Computed values

[Quantum ESPRESSO (PBE, equivalent core)] H₃CO-Si-Si-NH₂ dimer structure (ε = +1%): Si 2p shift of the left atom = 0.85 eV, Si 2p shift of the right atom = 0.61 eV
[VASP (PBE, initial state)] HO–Si–O–Si(O)(O)–CH3 dimers at +1.5% strain: Si 2p shift of the left atom = 0.84 eV, Si 2p shift of the right atom = 1.18 eV